Calculated properties

Calculations on the (10-12) face of GdAl2Ge2 (P-3m1, no. 164) with r²SCAN yield an E_vac − EF of 4.16 eV.
Calculations on Ca7Sn3O2 (Cmmm, no. 65) with r²SCAN yield an E_form of -1.54 eV per atom.
With r2SCAN+rVV10, we obtain for Zr2PSe2 (R-3m) an E_form of -1.56 eV per atom.
With r2SCAN+rVV10, against HSE06's band edges, we obtain for a Ni-on-As substitution (Ni_As) in BiAsTe3 (P21/m, no. 11) an acceptor level above the VBM of 0.08 eV and a depth of the deepest CTL from the closest band edge of 0.11 eV.
With r²SCAN, we obtain for YPd5Te (P4/mmm, no. 123) a magnetization M of 0.00 μ_B/atom.
With r2SCAN+rVV10, we obtain for the (001) face of SbS (P21/c, no. 14) a surface energy per unit area of 0.22 J m⁻².
Calculations on ZrSnTe4 (Cmc21, no. 36) with vdW-DF3-opt2 (remark: with spin-orbit coupling) yield an E_compound − E_competing phases of 41 meV per atom.
With r2SCAN+D4, we obtain for AgBi4Te6I (P3m1, no. 156) (spin-restricted) a mean atomic volume of 34.5 Å³/atom.
With the study of doping limits (r2SCAN, against HSE06's band edges), we obtain for CdAl4As4Se (R3m, no. 160) an EC − EF at the n-type doping limit of 0.45 eV and a p-type pinning level E_pin − E_VBM of 0.50 eV.
With r2SCAN+rVV10, we obtain for BaEu7Er8Te16 (R-3m) an elastic shear modulus of 32 GPa and a Young's modulus of 79 GPa.
With the study of a defect (r2SCAN+rVV10, against HSE06's band edges), we obtain for interstitial Pd in β-InSe (P63/mmc) a mid-gap defect formation energy in the most favourable chemical-potential limit of 0.90 eV and an interstitial formation energy at mid-gap (elemental reference) of 0.29 eV.
Calculations on WSi (P4/nmm, no. 129) with r²SCAN yield an elastic shear modulus of 182 GPa and a Young's modulus of 442 GPa.
Calculations on ZrTiIr (P4/nmm) with r²SCAN yield a magnetization M of 0.00 μ_B/atom.
In the lab, CdS (F-43m) shows a band gap of 2.5 eV (cubic, 298 K). Calculations on zinc blende CdS with an optimally tuned hybrid with spin-orbit coupling yield a calculated energy band gap of 2.63 eV.
With r2SCAN+rVV10, we obtain for rock-salt NaCl (Fm-3m) a magnetization M of 0.00 μ_B/atom.
With r²SCAN, we obtain for the (210) face of La2MgNi2 (P4/mbm, no. 127) (spin-restricted) a surface energy per unit area of 0.98 J m⁻².
Calculations on Sr4As3 (Pbam, no. 55) with r2SCAN+rVV10 yield a magnetization M of 0.00 μ_B/atom.
Calculations on NaUCl6 (R3) with r2SCAN+rVV10 yield a density of 3.40 g/cm^3, an E_compound − E_competing phases of -35 meV per atom and a cohesive energy Ec of 3.93 eV per atom.
Calculations on La10Bi3Te3 (P-62m, no. 189) with r2SCAN+rVV10 yield a mean atomic volume of 33.0 Å³/atom.
Calculations on the (010) face of Cu2CdGeTe4 (Pmn21, no. 31) with r²SCAN yield a r2SCAN E_ads(CH4, molecular) of -0.07 eV.
With r²SCAN, we obtain for the (100) face of Ca3Zn3Ga8 (Immm, no. 71) an E_vac − EF of 3.97 eV.
With r²SCAN, we obtain for Sc4P3Te (P63/mmc, no. 194) a density of 4.10 g/cm^3, an E_compound − E_competing phases of 1 meV per atom, a cohesive energy Ec of 5.23 eV per atom and an electronic DOS g(EF) of 0.20 per eV per atom.
Calculations on Zr2TaTe6 (C2/m, no. 12) with r2SCAN+D4 yield a magnetization M of 0.00 μ_B/atom.
Calculations on Pd2Cu5 (C2/c, no. 15) with r2SCAN+rVV10 yield a K0 of 177 GPa.